First-principles data

alpha-GaN, Ca$_{Ga}$–Fe$_{Ga}$ pair, charge 0, spin 2, about Cs symmetry, nucleus: Ga with 4 N at 1.94 to 1.96 Å, 3.21 Å from the atom with the most spin, mean of 2 alike / r²SCAN on HSE06 geometries / C$_Q$(⁶⁹Ga) 7.63 MHz / net unpaired spin inside the atomic Voronoi polyhedron 0.013 electrons